Computed values

1. half-Heusler CoZrSb [F-43m, #216], Sn on the Sb site, 1 in 8: DFT (PBE) (remark: doubtful) net spin magnetic moment per cell 0.322 μ_B, largest local spin magnetic moment μ_spin 0.027 μ_B
2. MgCaCl4 [C2/m, #12], Se on the Cl site (next to 1 Ca and 2 Mg), 1 in 24: optB88-vdW net spin magnetic moment per cell 1 μ_B, largest local spin magnetic moment μ_spin 0.470 μ_B
3. trirutile lithium hexafluorotitanate, Fe on the Ti site, 1 in 4: DFT (PBE) net spin magnetic moment per cell 4 μ_B, largest local spin magnetic moment μ_spin 3.012 μ_B
4. SnZrBa2O6 [P4/mmm, #123], Cl on the O site (next to 1 Sn and 1 Zr), 1 in 24: r2SCAN meta-GGA (remark: doubtful) net spin magnetic moment per cell 0.333 μ_B, largest local spin magnetic moment μ_spin 0.019 μ_B
5. kalsilite (AlKSiO4) [P6_3, #173], N on the O site (2-fold site), 12.5% N: DFT-LDA net spin magnetic moment per cell 1 μ_B, largest local spin magnetic moment μ_spin 0.649 μ_B
6. Cd5STe4 [Cm], Bi substituting for Te (site 1 of 4), 1 in 12: r2SCAN meta-GGA (remark: doubtful: the moment doesn't fit the electron count, so bands are partly filled on this k-mesh) net spin magnetic moment per cell 0.556 μ_B, largest local spin magnetic moment μ_spin 0.145 μ_B
7. matlockite-type BaFI [P4/nmm, #129], Te on the I site, 1 in 8: revPBE net spin magnetic moment per cell 1 μ_B, largest local spin magnetic moment μ_spin 0.743 μ_B
8. clausthalite (lead selenide), neutral Se vacancy, 32-atom cell: PBE0 (remark: doubtful) net spin magnetic moment per cell 0.000 μ_B
9. WMoS2Se2 [P-6m2], As substituting for S, under +1.5% of biaxial strain in the (0001) plane (on the ordered crystal's own axes), 25% As: PBE+D3(BJ) (remark: doubtful) net spin magnetic moment per cell 0.145 μ_B, largest local spin magnetic moment μ_spin 0.097 μ_B
10. CsBe2BO3F2 [R32], neutral F vacancy, 36-atom cell: DFT (PBEsol) net spin magnetic moment per cell 1 μ_B, largest local spin magnetic moment μ_spin 0.143 μ_B
11. MgGa2GeN4 [I-4], neutral Mg vacancy, 40-atom cell: r²SCAN+D3(BJ)-ATM net spin magnetic moment per cell 2 μ_B, largest local spin magnetic moment μ_spin 0.314 μ_B
12. Zn2MgO3 [P6_3mc, #186], neutral Zn vacancy (site 1 of 2), 48-atom cell: DFT (PBEsol) (remark: doubtful: the moment doesn't fit the electron count, so bands are partly filled on this k-mesh) net spin magnetic moment per cell 1.631 μ_B, largest local spin magnetic moment μ_spin 0.330 μ_B
13. HfZrSi2O8 [I-4m2], neutral Si vacancy (site 1 of 2), 36-atom cell: DFT (PBE) net spin magnetic moment per cell 4 μ_B, largest local spin magnetic moment μ_spin 0.782 μ_B
14. alpha-silicon nitride, C on the N site (site 2 of 4), 1 in 16: RPBE (remark: doubtful) net spin magnetic moment per cell 0.500 μ_B, largest local spin magnetic moment μ_spin 0.272 μ_B
15. CoFe7 [Im-3m, #229], neutral Fe on the Co site, 32-atom cell: DFT (PBE) (remark: doubtful) net spin magnetic moment per cell 74.31 μ_B
16. BaSi6N8 [Imm2, #44], C on the N site (site 1 of 3), 6.25% C: DFT (PBEsol) net spin magnetic moment per cell 1 μ_B, largest local spin magnetic moment μ_spin 0.330 μ_B